{"formula": "KMgMoF6", "sg": "Imma", "xc": "r2SCAN+U", "average net Bader charge per K atom [e]": 0.93, "average net Bader charge per Mg atom [e]": 1.79, "average net Bader charge per Mo atom [e]": 2.18, "average net Bader charge per F atom [e]": -0.82}
{"formula": "hexagonal WTe2", "sg": "P-6m2", "xc": "r2SCAN+rVV10", "remark": "elastically unstable", "11 component of the elastic stiffness tensor in Voigt notation [GPa]": 126, "12 component of the elastic stiffness tensor in Voigt notation [GPa]": 22.5, "13 component of the elastic stiffness tensor in Voigt notation [GPa]": 5.0, "33 component of the elastic stiffness tensor in Voigt notation [GPa]": 31.9, "44 component of the elastic stiffness tensor in Voigt notation [GPa]": -7.0}
{"formula": "CdReO4Br", "sg": "C2/m", "xc": "HSE06", "computed minimum direct band gap [eV]": 3.68, "computed electronic band gap Eg with SOC included [eV]": 3.59, "computed minimum vertical band gap in the presence of SOC [eV]": 3.63}
{"formula": "Mn2NiGe", "sg": "F-43m", "xc": "r2SCAN", "number of electrons in occupied 3d states per Mn atom": 5.7, "manganese 3d band centre (filled states only, Fermi level at zero) [eV]": -3.28, "number of electrons in occupied 3d states per Ni atom": 8.9, "nickel 3d band centre (filled states only, Fermi level at zero) [eV]": -2.11, "number of electrons in occupied 4s states per Ge atom": 1.5, "germanium 4s band centre (filled states only, Fermi level at zero) [eV]": -9.99}
{"formula": "CuZnPdO4", "sg": "Imma", "xc": "r2SCAN", "bulk modulus B [GPa]": 169}
{"formula": "tetragonal KCs4F5", "sg": "I4/m", "xc": "r2SCAN", "conduction-band effective mass [m_e]": 0.45}
{"formula": "MgAu5Zn6", "sg": "Immm", "xc": "r2SCAN", "D(EF) with spin-orbit interaction [per eV per atom]": 0.22}
{"formula": "triclinic Ti4SrO8", "sg": "P-1", "xc": "r2SCAN+U", "ratio of bulk modulus to shear modulus": 1.80, "longitudinal elastic wave velocity (vl) [km s⁻¹]": 6.36, "shear wave velocity [km s⁻¹]": 3.59, "average sound velocity [km s⁻¹]": 4.00, "Debye temperature (ΘD) [K]": 490, "minimum lattice contribution to the thermal conductivity [W/m·K]": 1.3}
{"formula": "Pr2OSe2", "sg": "P21/c", "xc": "r2SCAN", "remark": "4f levels left out", "first-order pressure coefficient of the electronic gap [meV/GPa]": -15.0, "computed band gap volume deformation potential [eV]": 1.15, "computed derivative of the smallest direct gap with respect to ln V [eV]": 1.56, "modulus of hydrostatic compression [GPa]": 76.7}
{"formula": "tetragonal Rh5NiV2", "sg": "I4/mmm", "xc": "r2SCAN", "shortest Ni–Rh distance [Å]": 2.63, "shortest Rh–Rh bond length [Å]": 2.63, "shortest V–Rh distance [Å]": 2.63}
{"formula": "rhombohedral Bi2ZrBa", "sg": "R-3m", "xc": "r2SCAN+rVV10", "number of electrons in occupied 5p states per Ba atom": 6.0, "barium 5p band centre (filled states only, Fermi level at zero) [eV]": -13.91, "number of electrons in occupied 4d states per Zr atom": 2.8, "zirconium 4d band centre (filled states only, Fermi level at zero) [eV]": -2.14, "number of electrons in occupied 6s states per Bi atom": 1.7, "bismuth 6s band centre (filled states only, Fermi level at zero) [eV]": -10.62}
{"formula": "La5Ge2P2", "sg": "Cmce", "xc": "r2SCAN+rVV10", "volume [Å³ per atom]": 27}